1. hexagonal manganese bismuth (MnBi) in P6₃/mmc, hexagonal, FM: DFT (r2SCAN) magnetic moment 1.9 μB/atom [experimental value: MnBi (P63/mmc): saturation moment per atom = 1.98 μB (0 K)]
2. fcc nickel: PW91 (remark: doubtful) magnetic moment 0.0 μB/atom [experimental value: saturation moment per atom = 0.6 μB (fcc)]
3. trigonal V₄HfS₅Se₅ in P3m1, trigonal, pressurized to 1 GPa: PBE+D3(BJ) (remark: doubtful) magnetic moment 0.2 μB/atom
4. cubic RuHfBa₂O₆ in Fm3̄m, cubic, uniaxial [001] strain of -0.75%: DFT-PBEsol magnetic moment 0.2 μB/atom
5. MoNi in P4/mmm: DFT (LDA) magnetic moment 0.0 μB/atom
6. HgCoO2 in Pna21: PBE+U magnetic moment 0.0 μB/atom
7. monoclinic Ni₄Fe₃ in C2/m, monoclinic, -2% biaxial strain parallel to (100): WC magnetic moment 1.5 μB/atom
8. tetragonal Al₂AgCo in P4/mmm, tetragonal, -3% biaxial strain parallel to (001): DFT-PBEsol magnetic moment 0.1 μB/atom
9. D022 Pd₃V in I4/mmm, tetragonal, -1.2% biaxial strain parallel to (001): revPBE magnetic moment 0.2 μB/atom
10. cubic Bi₄Pt₄GdLa₃ in P4̄3m, cubic, uniaxial [001] strain of -0.75%: DFT-PBE magnetic moment 0.6 μB/atom
11. tetragonal Ni₃Pt₂Fe₃ in P4̄m2, tetragonal: DFT (LDA) magnetic moment 1.4 μB/atom
12. monoclinic FePdCo₂ in P2₁/m, monoclinic, -2.25% biaxial strain parallel to (001): DFT (r2SCAN) magnetic moment 1.7 μB/atom
13. tetragonal barium iron tantalate (Ba₂FeTaO₆) in P4/mmm, tetragonal: DFT-PBEsol (remark: not the ground state) magnetic moment 0.4 μB/atom
14. monoclinic FeNa₄O₃ in Cc, monoclinic, under uniaxial strain of +2% in the [001] direction, other dimensions fixed: DFT-PBEsol magnetic moment 0.5 μB/atom
15. TiPS3 in R-3: hybrid DFT (HSE06) (remark: doubtful: a missing or small moment may come from starting with too little spin, or none) magnetic moment 0.0 μB/atom
16. hexagonal Co₆MoNb in P6̄m2, hexagonal: DFT-PBEsol (remark: doubtful) magnetic moment 0.0 μB/atom
17. trigonal FeCu₂O₂F in P3̄m1, trigonal: DFT (r2SCAN) magnetic moment 0.8 μB/atom
18. monoclinic nickel(II) tungstate (NiWO₄) in P2/c, monoclinic, AFM, alternating (100) planes: hybrid DFT (HSE06) magnetic moment 0.0 μB/atom
19. orthorhombic NiCo₃Fe₄ in Pmm2, orthorhombic, +2% biaxial strain parallel to (010): DFT-PBE magnetic moment 2.0 μB/atom
20. monoclinic Cr₂Hf₅WN₈ in Cm, monoclinic: DFT-PBEsol (remark: not the ground state) magnetic moment 0.1 μB/atom
21. tetragonal V₂LaPbO₅ in P4/mmm, tetragonal: SCAN magnetic moment 0.4 μB/atom
22. monoclinic Sn₂VS₂Se₄ in Cm, monoclinic, +0.75% biaxial strain parallel to (001): DFT (LDA) magnetic moment 0.1 μB/atom
23. Al3V3As8 in R3: LAK magnetic moment 0.6 μB/atom
24. monoclinic Cr₂Hg₄As₃I₃ in Pm, monoclinic, +1.5% biaxial strain parallel to (100): DFT-PBEsol magnetic moment 0.7 μB/atom